Computed values

Crystal & Symmetry & Method & Cell volume per atom [A^3/atom] \\
\hline
V6BC3 & C2/m & PBEsol & 9.7 \\